We ran r2SCAN on Y₂MgGe₂ (Immm, #71) (remark: the magnetic order is undecided) and found that its magnetization M is 0.2 μB per atom. When YMgCuP2 (P3m1) is calculated with r2SCAN+rVV10, the magnetization M is 0.0 μB per atom. We ran r2SCAN+D3 on TaNb₂S₆ (R3̄m, #166) and found that its magnetization M is 0.0 μB per atom. We ran r2SCAN on Mn₃O₂(SO₄)₂ (P2₁/c, #14) and found that its magnetization M is 0.0 μB per atom. When Sr₂(SO₄)₂·H₂O (P3₁21, #152) is calculated with r2SCAN+rVV10, the magnetization M is 0.0 μB per atom. When KCd(CO₃)F (P6̄c2, #188) is calculated with r2SCAN, the magnetization M is 0.0 μB per atom. When Mn(HF2)2 (Fddd) is calculated with r2SCAN+U+rVV10, the magnetization M is 0.0 μB per atom. When MnVO₂ (R3̄m, #166) is calculated with r2SCAN, the magnetization M is 0.0 μB per atom. We ran r2SCAN+U on vanadium(III) bromide (VBr₃) (R3̄c, #167) and found that its magnetization M is 0.5 μB per atom. When PbBi₂O₄Br₂ (C2/c, #15) is calculated with r2SCAN+rVV10, the magnetization M is 0.0 μB per atom. We ran PBE on GdPd₂Hg (Fm3̄m, #225) and found that its magnetization M is 0.0 μB per atom. We ran HSEsol on AgI (Cm) and found that its magnetization M is 0.0 μB per atom.